Simulation summary

Ta at the (11-22)[1-100] symmetric tilt grain boundary in hcp Ru, substituting for Ru, 4.23 solute atoms per nm²; r2SCAN + Landauer transport (remark: this method missed its lab check on pure metals' clean boundaries; may not be converged); added area-specific resistance vs. the undoped boundary 0.171 fΩ m²; specific resistance (resistance × area) 0.563 fΩ m²; electron reflection coefficient R (mean) 48.6 %; specific Landauer conductance (per unit area) 0.8634 ×10¹⁵ S/m²